Calculated properties

Experiment gives V (bcc, Im-3m) a vacancy formation energy of 2.1 eV. A neutral V vacancy in V [Im-3m] (32-atom cell, from the pure elements) was studied in PET-MAD-S 1.6 (machine-learned potential), where its defect formation energy equals 2.6 eV.